Calculated properties

compound, symmetry, system, functional, result
RbNa2TaSe4, I-42m, at 8 GPa, r2SCAN meta-GGA, mean clamped-ion dielectric constant 4.971; directionally averaged long-wavelength refractive index 2.230; double refraction (ne − no) -0.048
orthorhombic CaCrOS, Cmc2₁, -, GGA-PBEsol, polycrystalline shear wave velocity 2.799 km s⁻¹; elastic-constant Debye temperature TD 368.6 K